Calculated properties

We ran r2SCAN+rVV10 on (001)-oriented polar orthorhombic Hf0.5Zr0.5O2 (space group Pca2_1) between short-circuited (110)-oriented tungsten electrodes (8 cation planes thick, ordered alloy, bcc W strained to fit the film, abrupt single-domain model, polarization counted from cubic fluorite, polarized from bottom to top, with one added O atom in the bottom electrode, one per 79 Å², neutral cell, planes counted from the interface that the polarization points away from) (remark: not checked against measurements; the added atom left the layer that it was put in) and found that its average atoms-in-molecules (AIM) charge per cation in cation layer 1 is 2.46 e, its average atoms-in-molecules (AIM) charge per cation in cation layer 2 is 2.67 e, its average atoms-in-molecules (AIM) charge per cation in cation layer 3 is 2.67 e, its average atoms-in-molecules (AIM) charge per cation in cation layer 4 is 2.67 e, its average atoms-in-molecules (AIM) charge per cation in cation layer 5 is 2.67 e and its average atoms-in-molecules (AIM) charge per cation in cation layer 6 is 2.67 e.